Simulation summary

Hf4CN3 (space group No. 47), uniaxial [001] strain of +2.4%, laterally clamped by DFT (PBE) -> N(E) within ~0.2 eV of E_F 0.291 states/eV per atom, E(ε) − E(0) 9.496 meV/atom, tension-positive uniaxial stress 10.54 GPa
VHf2Se6, atomically thin sheet by PW91 -> N(E) within ~0.2 eV of E_F 0.530 states/eV per atom, spin polarization near E_F 83.15 %, max. atomic spin moment m_s 1.219 Bohr magnetons
TaTiN (space group P4/nmm), +0.5% biaxial strain in the (100) plane by DFT (PBE) -> N(E) within ~0.2 eV of E_F 0.968 states/eV per atom
TiWO4 (space group No. 65) by DFT (PBE) -> E_f -2.4 eV/atom
ordered Si1.5Ge0.5C (space group No. 44) by DFT (PBEsol) -> unit cell dimension a 3.204 Å, unit-cell parameter b 10.16 Å, cell parameter along the c axis 4.832 Å, ρ 3.817 g/cm³, mean NN distance 1.988 Å
WVHf (space group No. 74) by MS2 -> N(E) within ~0.2 eV of E_F 1.187 states/eV per atom
PtHfS4 (space group No. 10), +1.6% (001) biaxial strain by LDA (VWN) (remark: doubtful: the k-points may have missed a band edge, or a crossing of bands) -> conduction-band effective mass 0.44 m₀
Mg2Na2CS (space group No. 99) by PET-MAD-S 1.6 (machine-learned potential) -> lowest zone-center optical phonon frequency (negative if imaginary) 68.95 1/cm
Co3Ir3MoTi (space group No. 115), +2% (001) biaxial strain by LAK -> volume 14 Å^3/atom
NbAg3S4 (space group No. 215) by DFT (PBEsol) (remark: without LO-TO splitting) -> highest phonon wavenumber at q = 0 (without LO–TO splitting) 387 1/cm
IrCoNiSi6 (space group I4mm), -3% biaxial strain in the (001) plane by DFT (r2SCAN) -> N(E) within ~0.2 eV of E_F 0.257 states/eV per atom
Y2ScAlO6 (space group P-6m2), +1% biaxial strain in the (0001) plane, other dimensions held by DFT (PBEsol) -> E(ε) − E(0) 2.973 meV/atom, average in-plane stress (tensile positive) 3.711 GPa
thallium antimony telluride (TlSbTe2) (space group No. 166) by DFT (PBE) -> isotropic shear modulus μ (Hill approximation) 18.21 GPa, E_Hill 45.35 GPa, elastic modulus C11 59.91 GPa, elastic modulus C12 14.25 GPa, elastic modulus C13 20.72 GPa
Zn5CdSeTe5 (space group No. 156) by PET-MAD-S 1.6 (machine-learned potential) -> E_f -0.6 eV/atom
CoCd2MgO4 (space group No. 8), -1.5% axial strain in the [001] direction by DFT (PBEsol) -> unit cell dimension a 5.870 Å, unit-cell parameter b 3.393 Å, cell parameter along the c axis 10.97 Å, ρ 5.652 g/cm³, mean NN distance 2.015 Å, shortest Cd nearest-neighbour distance 2.143 Å
NiCoFe2 (space group No. 123), +1.5% shear deformation between [001] and [100] by DFT (PBEsol) -> magnetization M 1.9 μB/atom
In2B2P3As (space group No. 25), -1.5% (100) biaxial strain by DFT (PBEsol) -> first-shell In bond distance (max.) 2.538 Å, strain perpendicular to the (100) plane 1.163 %
ReFe2 (space group No. 194) by DFT (PBE) -> magnetization M 0.7 μB/atom
Mo2SSe2Te (space group No. 156), ordered P3m1 structure with 31% unlike-atom pairs by MACE-MPA-0+D3(BJ) (machine-learned potential) -> volume 21 Å^3/atom
TiZrSrBaO6 (space group No. 47), P = 2 GPa by DFT (PBE) -> volume 14 Å^3/atom
MgCdPF (space group No. 187) by PET-MAD-S 1.6 (machine-learned potential) (remark: without LO-TO splitting) -> highest phonon wavenumber at q = 0 (without LO–TO splitting) 460 1/cm
ReVHf (space group No. 74), -1% axial strain in the [100] direction by PET-MAD-S 1.6 (machine-learned potential) -> volume 16 Å^3/atom
Sr2HfZrO6 (space group P4/mbm) by r²SCAN+rVV10 (remark: doubtful: it includes the strain energy of another functional's geometry) -> E_f -3.7 eV/atom
ordered Cd0.2Zn0.8S (space group No. 119) by MACE-MPA-0 (machine-learned potential) (remark: without LO-TO splitting) -> highest phonon wavenumber at q = 0 (without LO–TO splitting) 308 1/cm